Simulation summary

compound; symmetry; functional; result
C22H24N2O6S; P1; r²SCAN+rVV10; "occupation n_2p per N atom 2.7; centroid of the occupied N 2p PDOS (E_VBM = 0) -5.54 eV; occupation n_3p per S atom 1.5; centroid of the occupied S 3p PDOS (E_VBM = 0) -6.95 eV"
La6Rh3C; #14; DFT (r2SCAN); "occupation n_5d per La atom 2.0; La 5d-band center vs. E_F (occupied states) -1.96 eV; occupation n_4f per La atom 0.2; La 4f-band center vs. E_F (occupied states) -1.80 eV; occupation n_4d per Rh atom 8.4; Rh 4d-band center vs. E_F (occupied states) -2.45 eV"
Ag5Au2Bi; Immm; DFT (r2SCAN); "occupation n_6p per Bi atom 3.4; Bi 6p-band center vs. E_F (occupied states) -3.50 eV"
YZr2Cu; #71; DFT (r2SCAN); "occupation n_4d per Y atom 2.2; Y 4d-band center vs. E_F (occupied states) -1.71 eV; occupation n_4d per Zr atom 3.1; Zr 4d-band center vs. E_F (occupied states) -1.33 eV; occupation n_3d per Cu atom 9.7; Cu 3d-band center vs. E_F (occupied states) -3.23 eV"
Sc2Zr2Co2In5; #10; DFT (r2SCAN); "occupation n_3d per Sc atom 1.9; Sc 3d-band center vs. E_F (occupied states) -1.70 eV; occupation n_4d per Zr atom 3.1; Zr 4d-band center vs. E_F (occupied states) -2.11 eV; occupation n_3d per Co atom 7.8; Co 3d-band center vs. E_F (occupied states) -2.01 eV"
Al2BiAs; #122; r²SCAN+rVV10; "occupation n_3p per Al atom 1.8; occupation n_6s per Bi atom 1.5; centroid of the occupied Bi 6s PDOS (E_VBM = 0) -10.79 eV; occupation n_6p per Bi atom 3.6; centroid of the occupied Bi 6p PDOS (E_VBM = 0) -2.24 eV; occupation n_4s per As atom 1.4"
La2FeCuC; #123; DFT (r2SCAN); "occupation n_5d per La atom 2.2; La 5d-band center vs. E_F (occupied states) -2.01 eV; occupation n_4f per La atom 0.2; La 4f-band center vs. E_F (occupied states) -1.71 eV; occupation n_3d per Fe atom 6.6; Fe 3d-band center vs. E_F (occupied states) -2.23 eV"
Zr3Ni6Ge5; #59; DFT (r2SCAN); "occupation n_4p per Ge atom 3.1; Ge 4p-band center vs. E_F (occupied states) -3.89 eV"
FeCuZn6; P4/mmm; DFT (r2SCAN); "occupation n_3d per Fe atom 7.0; Fe 3d-band center vs. E_F (occupied states) -2.48 eV; occupation n_3d per Cu atom 9.8; Cu 3d-band center vs. E_F (occupied states) -3.57 eV; occupation n_3d per Zn atom 10; Zn 3d-band center vs. E_F (occupied states) -7.87 eV"
CsCuRhF6; Imma; r²SCAN+U; "occupation n_5p per Cs atom 6.0; centroid of the occupied Cs 5p PDOS (E_VBM = 0) -6.94 eV; occupation n_3d per Cu atom 9.1; centroid of the occupied Cu 3d PDOS (E_VBM = 0) -3.98 eV; occupation n_4d per Rh atom 7.1; centroid of the occupied Rh 4d PDOS (E_VBM = 0) -2.01 eV"
Ba2AgInO4; #123; DFT (r2SCAN); "occupation n_4d per Ag atom 9.6; centroid of the occupied Ag 4d PDOS (E_VBM = 0) -3.61 eV; occupation n_5p per Ba atom 5.9; centroid of the occupied Ba 5p PDOS (E_VBM = 0) -11.56 eV; occupation n_5s per In atom 0.5; centroid of the occupied In 5s PDOS (E_VBM = 0) -5.58 eV"
Nb3SeIBr3Cl3; #156; r²SCAN+rVV10; "occupation n_4d per Nb atom 4.0; centroid of the occupied Nb 4d PDOS (E_VBM = 0) -2.57 eV; occupation n_4p per Se atom 4.2; centroid of the occupied Se 4p PDOS (E_VBM = 0) -2.62 eV; occupation n_5p per I atom 5.2; centroid of the occupied I 5p PDOS (E_VBM = 0) -2.68 eV"
Ba2Au6GaBi; #12; DFT (r2SCAN); "occupation n_4p per Ga atom 2.7; Ga 4p-band center vs. E_F (occupied states) -3.35 eV; occupation n_6s per Bi atom 1.9; Bi 6s-band center vs. E_F (occupied states) -11.11 eV; occupation n_6p per Bi atom 3.9; Bi 6p-band center vs. E_F (occupied states) -2.97 eV"
LaY2Mg3RhIr2; #38; DFT (r2SCAN); "occupation n_5d per La atom 2.5; La 5d-band center vs. E_F (occupied states) -2.59 eV; occupation n_4f per La atom 0.2; La 4f-band center vs. E_F (occupied states) -1.91 eV; occupation n_4d per Y atom 2.1; Y 4d-band center vs. E_F (occupied states) -2.50 eV"
Zr2GaSi; #38; DFT (r2SCAN); "occupation n_3p per Si atom 2.9; Si 3p-band center vs. E_F (occupied states) -3.14 eV"
LaCoNi4; #65; DFT (r2SCAN); "occupation n_5d per La atom 2.5; La 5d-band center vs. E_F (occupied states) -2.95 eV; occupation n_4f per La atom 0.3; La 4f-band center vs. E_F (occupied states) -1.94 eV; occupation n_3d per Co atom 7.7; Co 3d-band center vs. E_F (occupied states) -2.88 eV"
CoNi8Rh4; #12; DFT (r2SCAN); "occupation n_3d per Co atom 7.6; Co 3d-band center vs. E_F (occupied states) -3.07 eV; occupation n_3d per Ni atom 8.7; Ni 3d-band center vs. E_F (occupied states) -2.29 eV; occupation n_4d per Rh atom 8.3; Rh 4d-band center vs. E_F (occupied states) -3.15 eV"
CrHfNbO6; #102; r²SCAN+U; "occupation n_3d per Cr atom 4.0; centroid of the occupied Cr 3d PDOS (E_VBM = 0) -2.07 eV; occupation n_5d per Hf atom 1.6; centroid of the occupied Hf 5d PDOS (E_VBM = 0) -4.03 eV; occupation n_4d per Nb atom 2.5; centroid of the occupied Nb 4d PDOS (E_VBM = 0) -4.50 eV"
Ni(VO)2(PO4)2; #14; r²SCAN+U; "occupation n_2p per O atom 5.0; centroid of the occupied O 2p PDOS (E_VBM = 0) -4.14 eV"
Mg6CrVO8; #123; r²SCAN+U; "occupation n_3d per Cr atom 4.5; Cr 3d-band center vs. E_F (occupied states) -3.40 eV; occupation n_3d per V atom 3.6; V 3d-band center vs. E_F (occupied states) -2.97 eV; occupation n_2p per O atom 5.4; O 2p-band center vs. E_F (occupied states) -6.81 eV"
Ba3Ag2Sn9; Immm; DFT (r2SCAN); "occupation n_5p per Sn atom 2.9; Sn 5p-band center vs. E_F (occupied states) -2.91 eV"
La8Ga2Al; #71; DFT (r2SCAN); "occupation n_4p per Ga atom 2.1; Ga 4p-band center vs. E_F (occupied states) -1.46 eV; occupation n_3p per Al atom 2.0; Al 3p-band center vs. E_F (occupied states) -1.42 eV"
MnPa2S6; #58; r²SCAN+rVV10; "occupation n_3d per Mn atom 5.3; centroid of the occupied Mn 3d PDOS (E_VBM = 0) -2.81 eV; occupation n_6d per Pa atom 2.7; occupation n_5f per Pa atom 1.7; centroid of the occupied Pa 5f PDOS (E_VBM = 0) -1.86 eV; occupation n_3p per S atom 4.4"
Fr3AuPo; #176; r²SCAN+rVV10; "occupation n_5d per Au atom 9.9; Au 5d-band center vs. E_F (occupied states) -4.19 eV; occupation n_6p per Po atom 5.3; Po 6p-band center vs. E_F (occupied states) -2.38 eV"